Calculated properties

compound	symmetry	system	theory	remark	result
SnLa$_3$O	R$\bar{3}$m	substitutional N on the O site, 1 in 7	r2SCAN	-	DOS within ~0.4 eV of E$_F$ 0.850 states/eV per atom
NiCeSi$_4$	Cmcm	-	HSE06	doubtful: the average over energy may be far from the value at the Fermi level itself, and can even change the other way	DOS within ~0.4 eV of E$_F$ 0.360 states/eV per atom
ordered Mg$_{1.5}$Zn$_{0.5}$Au	P4/mmm	neutral Au monovacancy, 24-atom cell	BEEF-vdW	-	DOS within ~0.4 eV of E$_F$ 0.307 states/eV per atom
Pd$_5$Pt$_3$	R$\bar{3}$m	-	HISS	-	DOS within ~0.4 eV of E$_F$ 1.104 states/eV per atom
4H(b)-TaSe$_2$	-	-	r2SCAN+D3(BJ)	-	DOS within ~0.4 eV of E$_F$ 0.537 states/eV per atom
L12 Pt$_3$Mn	Pm$\bar{3}$m	substitutional Ir on the Pt site, 16.7% Ir	LDA	-	DOS within ~0.4 eV of E$_F$ 0.917 states/eV per atom; spin polarisation of the electronic states near the Fermi level 44.62 %; net magnetic moment of the simulation cell (spin only) 7.567 μ_B; maximum local spin moment 3.328 μ_B
Sn$_4$GaMg$_3$Sr$_2$	P$\bar{4}$m2	neutral Sr-on-Mg antisite (5-fold site), 30-atom cell	PBEsol	-	DOS within ~0.4 eV of E$_F$ 0.297 states/eV per atom
ZnGeH$_6$	R$\bar{3}$	-	PBEsol+SOC	-	DOS within ~0.4 eV of E$_F$ 0.111 states/eV per atom
V$_2$CGe	R3m	-	PBEsol	-	DOS within ~0.4 eV of E$_F$ 0.666 states/eV per atom
Bi$_3$TlCs$_4$	Pmm2	neutral F in an interstitial position, 32-atom cell	PBEsol	-	DOS within ~0.4 eV of E$_F$ 0.432 states/eV per atom
PdAuO2	P63/mmc	-	HISS	-	DOS within ~0.4 eV of E$_F$ 0.478 states/eV per atom
Ga$_5$Rh$_2$	P$\bar{1}$	neutral Ga monovacancy (12-fold site), 28-atom cell	HSE06	-	DOS within ~0.4 eV of E$_F$ 0.192 states/eV per atom